Relaxed structures from a DFT study of RuCl4 adsorbed on Ru(0001) precovered with 9.8 O per nm²

They can include metastable forms and reference structures, such as a clean host or a free molecule. Learned potentials proposed many of the starting structures, and made any amorphous part.

A slab (Cl4O10Ru65), relaxed in rev-vdW-DF2 with the first 32 atoms held:
79
Lattice="10.8425 0 0 -5.4212 9.3898 0 0 0 25" pbc="T T F"
Ru 0 1.565 6
Ru 2.711 1.565 6
Ru 5.421 1.565 6
Ru 8.132 1.565 6
Ru -1.355 3.912 6
Ru 1.355 3.912 6
Ru 4.066 3.912 6
Ru 6.777 3.912 6
Ru -2.711 6.26 6
Ru 0 6.26 6
Ru 2.711 6.26 6
Ru 5.421 6.26 6
Ru -4.066 8.607 6
Ru -1.355 8.607 6
Ru 1.355 8.607 6
Ru 4.066 8.607 6
Ru 1.355 0.783 8.138
Ru 4.066 0.783 8.138
Ru 6.777 0.783 8.138
Ru 9.487 0.783 8.138
Ru 0 3.13 8.138
Ru 2.711 3.13 8.138
Ru 5.421 3.13 8.138
Ru 8.132 3.13 8.138
Ru -1.355 5.477 8.138
Ru 1.355 5.477 8.138
Ru 4.066 5.477 8.138
Ru 6.777 5.477 8.138
Ru -2.711 7.825 8.138
Ru 0 7.825 8.138
Ru 2.711 7.825 8.138
Ru 5.421 7.825 8.138
Ru 4.055 8.605 10.245
Ru -0.006 1.569 10.273
Ru 2.702 1.562 10.265
Ru 5.414 1.564 10.269
Ru 8.125 1.563 10.302
Ru -1.341 3.902 10.252
Ru 1.344 3.914 10.282
Ru 4.06 3.911 10.269
Ru 6.764 3.91 10.25
Ru 2.714 6.237 10.256
Ru -2.716 6.277 10.254
Ru 0.012 6.268 10.301
Ru 5.413 6.261 10.3
Ru -4.067 8.606 10.274
Ru -1.364 8.605 10.283
Ru 1.337 8.627 10.254
Ru 2.742 7.848 12.257
Ru 9.434 0.726 12.419
Ru 4.037 0.776 12.449
Ru 2.688 3.113 12.448
Ru 5.444 3.147 12.406
Ru 8.148 3.127 12.402
Ru -0.026 3.155 12.445
Ru -1.349 5.481 12.415
Ru 6.78 5.494 12.403
Ru 1.361 5.562 12.417
Ru -2.705 7.793 12.445
Ru 0.076 7.79 12.414
Ru 5.343 7.808 12.419
Ru 1.346 0.78 12.463
Ru 6.857 0.782 12.482
Ru 4.108 5.551 12.48
O -0.084 1.559 13.62
O 5.42 1.56 13.588
O 4.059 3.919 13.588
O 6.788 3.919 13.63
O 1.35 4.011 13.622
O -4.116 8.539 13.617
O -1.271 8.553 13.619
O 2.696 1.558 13.704
O -1.367 3.924 13.663
O -2.708 6.244 13.66
Cl 1.442 7.086 14.446
Ru 3.539 8.307 14.656
Cl 7.659 0.817 14.824
Cl 4.548 6.234 14.817
Cl 5.116 9.221 15.968

A slab (Cl4O10Ru65), relaxed in rev-vdW-DF2 with the first 32 atoms held:
79
Lattice="10.8425 0 0 -5.4212 9.3898 0 0 0 25" pbc="T T F"
Ru 0 1.565 6
Ru 2.711 1.565 6
Ru 5.421 1.565 6
Ru 8.132 1.565 6
Ru -1.355 3.912 6
Ru 1.355 3.912 6
Ru 4.066 3.912 6
Ru 6.777 3.912 6
Ru -2.711 6.26 6
Ru 0 6.26 6
Ru 2.711 6.26 6
Ru 5.421 6.26 6
Ru -4.066 8.607 6
Ru -1.355 8.607 6
Ru 1.355 8.607 6
Ru 4.066 8.607 6
Ru 1.355 0.783 8.138
Ru 4.066 0.783 8.138
Ru 6.777 0.783 8.138
Ru 9.487 0.783 8.138
Ru 0 3.13 8.138
Ru 2.711 3.13 8.138
Ru 5.421 3.13 8.138
Ru 8.132 3.13 8.138
Ru -1.355 5.477 8.138
Ru 1.355 5.477 8.138
Ru 4.066 5.477 8.138
Ru 6.777 5.477 8.138
Ru -2.711 7.825 8.138
Ru 0 7.825 8.138
Ru 2.711 7.825 8.138
Ru 5.421 7.825 8.138
Ru 4.066 3.905 10.24
Ru 1.353 8.616 10.236
Ru 0.008 1.561 10.255
Ru 2.694 1.569 10.277
Ru 5.429 1.573 10.292
Ru 8.124 1.568 10.256
Ru -1.36 3.929 10.304
Ru 1.351 3.91 10.285
Ru 6.773 3.912 10.255
Ru -2.707 6.244 10.252
Ru -0.011 6.26 10.279
Ru 2.702 6.258 10.254
Ru 5.426 6.252 10.292
Ru -4.06 8.629 10.261
Ru -1.352 8.611 10.255
Ru 4.06 8.618 10.297
Ru 4.051 0.763 12.35
Ru -2.726 7.9 12.332
Ru 1.398 0.74 12.405
Ru 9.476 0.747 12.399
Ru 6.763 0.79 12.402
Ru 2.723 3.093 12.42
Ru 5.417 3.123 12.401
Ru 4.078 5.499 12.395
Ru 6.744 5.513 12.398
Ru -0.027 7.841 12.406
Ru 2.754 7.821 12.394
Ru 5.396 7.798 12.384
Ru 0.015 3.116 12.482
Ru 8.111 3.126 12.483
Ru -1.363 5.524 12.518
Ru 1.348 5.474 12.524
O 0.035 1.452 13.623
O 4.085 3.87 13.637
O 1.356 8.627 13.608
O 8.108 1.504 13.67
O 1.41 3.832 13.697
O -1.366 3.915 13.689
O 6.714 3.95 13.656
O -0.031 6.349 13.711
O 2.802 6.306 13.671
O -2.838 6.498 13.708
Cl 4.087 0.38 14.681
Cl 5.38 7.454 14.762
Ru -3.33 8.391 14.776
Cl 1.267 0.682 16.024
Cl -2.352 7.384 16.552

A slab (Cl4O10Ru65), relaxed in rev-vdW-DF2 with the first 32 atoms held:
79
Lattice="10.8425 0 0 -5.4212 9.3898 0 0 0 25" pbc="T T F"
Ru 0 1.565 6
Ru 2.711 1.565 6
Ru 5.421 1.565 6
Ru 8.132 1.565 6
Ru -1.355 3.912 6
Ru 1.355 3.912 6
Ru 4.066 3.912 6
Ru 6.777 3.912 6
Ru -2.711 6.26 6
Ru 0 6.26 6
Ru 2.711 6.26 6
Ru 5.421 6.26 6
Ru -4.066 8.607 6
Ru -1.355 8.607 6
Ru 1.355 8.607 6
Ru 4.066 8.607 6
Ru 1.355 0.783 8.138
Ru 4.066 0.783 8.138
Ru 6.777 0.783 8.138
Ru 9.487 0.783 8.138
Ru 0 3.13 8.138
Ru 2.711 3.13 8.138
Ru 5.421 3.13 8.138
Ru 8.132 3.13 8.138
Ru -1.355 5.477 8.138
Ru 1.355 5.477 8.138
Ru 4.066 5.477 8.138
Ru 6.777 5.477 8.138
Ru -2.711 7.825 8.138
Ru 0 7.825 8.138
Ru 2.711 7.825 8.138
Ru 5.421 7.825 8.138
Ru 5.422 1.554 10.241
Ru 1.347 3.896 10.23
Ru -2.716 6.266 10.247
Ru -4.06 8.629 10.246
Ru 0.006 1.577 10.269
Ru 2.706 1.559 10.257
Ru 8.119 1.565 10.254
Ru -1.349 3.908 10.267
Ru 4.069 3.935 10.331
Ru 6.777 3.922 10.275
Ru -0.013 6.268 10.252
Ru 2.725 6.264 10.273
Ru 5.41 6.262 10.275
Ru -1.36 8.624 10.286
Ru 1.371 8.61 10.286
Ru 4.042 8.603 10.301
Ru 1.33 5.504 12.29
Ru 0.004 7.809 12.337
Ru 6.791 0.734 12.406
Ru 4.079 0.781 12.394
Ru 9.47 0.76 12.392
Ru 5.424 3.126 12.409
Ru 2.712 3.175 12.389
Ru -1.328 5.511 12.382
Ru -2.669 7.846 12.407
Ru 5.431 7.908 12.379
Ru 1.369 0.781 12.461
Ru 8.126 3.138 12.508
Ru -0.005 3.17 12.492
Ru 6.772 5.47 12.464
Ru 2.701 7.836 12.469
Ru 4.023 5.423 12.579
O 5.427 1.494 13.636
O 2.767 1.603 13.638
O -2.627 6.314 13.637
O 5.409 6.403 13.592
O -0.028 1.529 13.657
O 8.133 1.454 13.672
O 6.706 3.904 13.697
O -1.332 3.999 13.681
O 1.404 4.13 13.721
O -4.021 8.607 13.667
Ru 2.073 6.038 14.628
Cl 0.095 7.45 14.672
Cl 3.147 8.052 14.842
Cl 3.915 4.626 14.89
Cl 1.384 5.477 16.722

A slab (Cl4O10Ru65), relaxed in rev-vdW-DF2 with the first 32 atoms held:
79
Lattice="10.8425 0 0 -5.4212 9.3898 0 0 0 25" pbc="T T F"
Ru 0 1.565 6
Ru 2.711 1.565 6
Ru 5.421 1.565 6
Ru 8.132 1.565 6
Ru -1.355 3.912 6
Ru 1.355 3.912 6
Ru 4.066 3.912 6
Ru 6.777 3.912 6
Ru -2.711 6.26 6
Ru 0 6.26 6
Ru 2.711 6.26 6
Ru 5.421 6.26 6
Ru -4.066 8.607 6
Ru -1.355 8.607 6
Ru 1.355 8.607 6
Ru 4.066 8.607 6
Ru 1.355 0.783 8.138
Ru 4.066 0.783 8.138
Ru 6.777 0.783 8.138
Ru 9.487 0.783 8.138
Ru 0 3.13 8.138
Ru 2.711 3.13 8.138
Ru 5.421 3.13 8.138
Ru 8.132 3.13 8.138
Ru -1.355 5.477 8.138
Ru 1.355 5.477 8.138
Ru 4.066 5.477 8.138
Ru 6.777 5.477 8.138
Ru -2.711 7.825 8.138
Ru 0 7.825 8.138
Ru 2.711 7.825 8.138
Ru 5.421 7.825 8.138
Ru 8.128 1.574 10.246
Ru 4.068 8.612 10.249
Ru -0.007 1.572 10.259
Ru 2.713 1.566 10.259
Ru 5.418 1.569 10.281
Ru -1.358 3.916 10.282
Ru 1.354 3.907 10.29
Ru 4.061 3.913 10.263
Ru 6.777 3.909 10.26
Ru -2.707 6.249 10.257
Ru -0.028 6.264 10.256
Ru 2.719 6.263 10.267
Ru 5.42 6.259 10.268
Ru -4.063 8.597 10.288
Ru -1.367 8.598 10.303
Ru 1.342 8.608 10.253
Ru 1.38 0.759 12.323
Ru 4.061 0.761 12.444
Ru 6.75 0.784 12.4
Ru 9.526 0.761 12.391
Ru 0.066 3.093 12.402
Ru 2.655 3.095 12.389
Ru 5.455 3.108 12.391
Ru 1.366 5.477 12.399
Ru 4.045 5.488 12.448
Ru -0.005 7.866 12.42
Ru 5.429 7.865 12.404
Ru 8.122 3.108 12.458
Ru -1.339 5.501 12.454
Ru 6.773 5.483 12.46
Ru 2.714 7.83 12.51
Ru -2.729 7.934 12.478
O 8.159 1.525 13.628
O 4.03 3.839 13.576
O -1.267 3.862 13.618
O -2.713 6.34 13.627
O 0.028 6.28 13.633
O 5.432 6.317 13.646
O 6.762 3.874 13.691
O 2.677 6.198 13.69
O 1.278 8.67 13.682
O 4.148 8.666 13.683
Cl 1.462 2.269 14.427
Ru 2.578 0.064 14.686
Cl 4.584 1.233 14.713
Cl -1.665 7.849 15.756
Cl -4.677 8.758 15.766
